First-principles data

r2SCAN-D4/SMD//B3LYP-D4 predicts that H2O2/HF oxidation of the Ge-Ge bond in GeH(GeH3)(OH)-GeH3, a cluster model of germanium, in water (3 further explicit waters, etchant at 1 mol/L, its parts already together, multistep oxidation) (remark: this method missed its lab check; no saddle was found, so a constrained structure stands in for it) has a free energy of TS1 (Ge–O formation with H transfer) relative to the isolated reactants at 25 °C of 61.5 kJ/mol.

DFT (r2SCAN) predicts that a Ga atom (neighbours O at 1.85, 1.85 and 2.03 Å; nearest metal In at 3.17 Å; 3.23 Å from the defect) with the most spin in its sphere at an O vacancy holding one H (charge 0; as H on metal; the missing O was bonded to 2 In and 2 Zn; nearest metals Zn at 1.8 Å, In at 2.1 Å, Zn at 2.5 Å, In at 2.5 Å and Zn at 3.7 Å) in a-InGaZnO (In:Ga:Zn = 3:1:1) (remark: not checked against measurements; a learned potential made the glass; it may ionize in a larger cell; this method's Ga and In couplings were 30 to 70% too small in two measured radicals; the isotropic part lacks core polarization; this form is never the stable one in HSE06) has an isotropic component of the ⁶⁹Ga hyperfine coupling tensor of 3606 MHz, a principal hyperfine parameter A_ii(⁶⁹Ga), smallest by absolute value of 3531 MHz, a ⁶⁹Ga hyperfine coupling A_yy (intermediate-magnitude principal value) of 3532 MHz and a largest-magnitude principal value of the ⁶⁹Ga hyperfine tensor of 3754 MHz.

transition-state theory with Eckart tunneling on ωB97M-V//ωB97X-D3(BJ) predicts that the vapor-phase ligand metathesis of HfI4 with BCl3 giving HfClI3 and BCl2I (remark: not checked against measurements) has a log₁₀[k_∞(100 °C)/(cm³ molec⁻¹ s⁻¹)] of -18.2, a log₁₀[k_∞(200 °C)/(cm³ molec⁻¹ s⁻¹)] of -17.4, a log₁₀[k_∞(300 °C)/(cm³ molec⁻¹ s⁻¹)] of -16.8 and a log₁₀[k_∞(400 °C)/(cm³ molec⁻¹ s⁻¹)] of -16.4.

hybrid DFT (HSE06) gives the Sr_Hf-N_O complex in m-HfO2 (charge +2, spin 1/2, on the O site with 3 Hf at a mean 2.08 Å, about C1 symmetry, nucleus: Hf with 7 O at 2.02 to 2.24 Å and 1 N at 2.56 Å, 2.56 Å from the atom with the most spin) (remark: the isotropic part lacks core polarization) a ¹⁷⁷Hf Fermi contact hyperfine interaction of 13.7 MHz and a dipolar ¹⁷⁷Hf hyperfine coupling constant T (A∥ = a_iso + 2T) of 0.92 MHz.

HSE06 ΔSCF on r2SCAN+rVV10 geometries predicts that a Si atom (bonded to 3 H and N; one of 3 alike) of intact adsorbed trisilylamine on bare Si0.5Ge0.5(100), with buckled dimers (p(2×2)) (coverage 0.82 per nm²) (remark: not checked against measurements; one random arrangement of the alloy; at best metastable, as a reacted form is lower) has a Si 2p3/2 core-electron binding energy shift (ΔCEBE) relative to Si attached to 3 H and N in an isolated SiH3(NSi2H6) molecule of -0.51 eV.

rev-vdW-DF2 gives the band of the bend of CH bonded to two C and Ru (mixed with the C-C stretch of CH bonded to two C and Ru; the 4th highest in wavenumber of 6 such; 2 modes per cell) at the reacting site after the step RuCp2 → Ru(C5H5)* + C5H5* on clean Rh(111) (1.0 nm² cell) (remark: such values missed their lab check in r2SCAN+rVV10; the product may have lower forms) an intensity-weighted centroid of the harmonic frequencies of 987 cm-1.

ωB97X-D3(BJ) gives the transition state of the gas-phase ligand exchange Pt(CH3)2(cod) + BCl3 → Pt(CH3)(cod)Cl + BCl2CH3 (singlet path; cod: 1,5-cyclooctadiene) a forming B–C bond length of 1.62 angstrom and a Mayer bond order of the forming B-C bond of 1.03.

DFT (r2SCAN) gives As replacing Al near the interface between an Al2O3 overlayer and cation-terminated In0.5Ga0.5As(001) (2.1 Å into the amorphous Al2O3 from interface 1, the upper cation-terminated (001) face of In0.5Ga0.5As against Al2O3, at a site bonded to 6 O, Fermi level at the VBM of In0.5Ga0.5As, against grey As and fcc Al) (remark: one site in one model; not checked against measurements) a formation energy of the defect with charge q = +2 of 6.56 eV and a formation energy of the defect with charge q = +1 of 6.89 eV.

DFT (r2SCAN) predicts that the B_Ga-As_N complex in GaN (charge 0, Cs symmetry, atom: the defect's B, with 3 N and 1 As as neighbours) has an ω_E (stiffest axis, all other atoms clamped) of 759 cm-1, a middle principal Einstein frequency of the atom with the rest of the lattice held fixed of 621 cm-1 and an Einstein-oscillator wavenumber ν̃_E for one atom vibrating along its axis of smallest force constant in an otherwise rigid lattice of 605 cm-1.

r2SCAN on HSE06 geometries predicts that the Zr_Y-Zr_Y complex in cubic Y2O3 (Ia-3) (charge -1, spin 1/2, on the Y site with 6 O at a mean 2.28 Å and the Y site with 6 O at a mean 2.28 Å, about C1 symmetry, nucleus: O with 1 Zr at 2.16 Å and 3 Y at 2.25 to 2.32 Å, 2.16 Å from the atom with the most spin) (remark: in a test radical the isotropic part was over 25% off the all-electron value) has a ¹⁷O Fermi contact term of -9.96 MHz and an anisotropic part b of the ¹⁷O hyperfine interaction (A∥ = a_iso + 2b) of -3.85 MHz.

r2SCAN-D4//ωB97X-D3(BJ) predicts that the gas-phase dissociative electron attachment e⁻ + BPhCl2 → BPhCl + Cl⁻ (remark: not checked against measurements) has a thermochemical reaction threshold ΔE(0 K) of 1.53 eV.

ωB97M-V/C-PCM//B3LYP-D4 predicts that the cleavage of the Al–N bond by HCl in water for the Al(OH)2(H2O)-NHAl(OH)2(H2O) cluster model of AlN (3 further explicit waters, etchant at 1 mol/L, its parts already together, an alternative to the lowest path found, a path on which the metal first binds the new group) (remark: this method missed its lab check; the metal has fewer neighbors than in many solids, so may react far more easily than its film; the metal may hold too few waters; ωB97M-V's barriers on metals are below measured ones; forms with a further bridge, which can be much lower, were left out) has a ΔG‡(25 °C, largest rise from reactants or any earlier minimum) of 59.2 kJ/mol.

DFT-LDA gives an α-In2Se3-structured In2S3 single layer (at +4% biaxial strain, in a form with sixfold metals and the middle anion off-centre, on the polar form's lattice) (remark: not checked against measurements) an energy measured from that of the polar configuration of 60.05 meV per 5-atom cell.

HSE06 on r2SCAN geometries gives an H atom (of a hydroxyl; nearest O at 0.992 and 1.59 Å; its O has Zn at 2.01 Å (which has 4 O), Zn at 2.04 Å (4 O), Zn at 2.11 Å (4 O)) at interstitial H (charge -1; as a hydroxyl; nearest metals Zn at 2.4 Å, Ga at 2.4 Å, Zn at 2.5 Å, Zn at 2.7 Å and Zn at 2.7 Å) in amorphous gallium zinc oxide with an atomic Ga:Zn ratio of 1:5 (remark: such values missed their lab check, which had only other elements; a learned potential made the glass; metals trap two of the electrons, and in HSE06 such forms are almost never as stable as charge +1; includes a lasting rearrangement of the glass) a ²H quadrupolar coupling constant (C_Q) of 0.202 MHz and an EFG asymmetry parameter η of 0.01.

HSE06//r2SCAN+rVV10 predicts that initially bare tetragonal SrTiO3(001), SrO-ended, after replacing 0.8 O per nm² by S (1.21 nm² cell) has a ΔV_vac relative to the unmodified surface, referenced to the bulk-like potential in the slab interior of 0.73 eV.

transition-state theory on PBEsol with r2SCAN+rVV10's prefactor predicts that a single Mo adatom on Au(111) under 1.5% of biaxial compression (remark: not checked against measurements; the adatom is metastable, as it's lower once it enters or rearranges the surface; only a scale, as the barrier is under 3 kT) has a single-path hopping rate in the most favorable direction at 25 °C of 1.3e+11 s⁻¹, a single-path hopping rate in the most favorable direction at 100 °C of 2.2e+11 s⁻¹, a single-path hopping rate in the most favorable direction at 250 °C of 3.9e+11 s⁻¹ and a single-path hopping rate in the most favorable direction at 400 °C of 5.4e+11 s⁻¹.